First-principles data

Crystal & Case & Theory & Remark & Change in the cell's outward dipole (after the step, with any gaseous product gone, from the surface before the step) [e Å] \\
\hline
dimerized Si(100)-(2×1) with one terminal Si-F bond per dimer atom & etch step (*Si)2(*SiF)SiF → the surface without it + SiF2(g) (SiF2 leaving, with its neighbour's F; biaxially strained by +2%), cell area 1.23 nm² & r²SCAN+rVV10 & for the first to leave a perfect terrace & 0.18 \\